Calculated properties

non-crystalline InGaZnO4, Ga atom (neighbours O at 1.82, 1.84, 1.84 and 1.90 Å; nearest metal In at 3.01 Å; 2.5 Å from the defect) at interstitial H (charge +1; as a hydroxyl; nearest metals Ga at 2.5 Å, Zn at 2.5 Å, Zn at 2.7 Å, Ga at 2.8 Å and Ga at 3.0 Å) by LAK ΔSCF on r2SCAN geometries (remark: not checked against measurements; a learned potential made the glass; includes a lasting rearrangement of the glass; without the cell's charged background, about 0.2 eV higher per unit of positive charge) -> Ga 2p core-level binding energy shift relative to the Ga average in the defect-free film 0.22 eV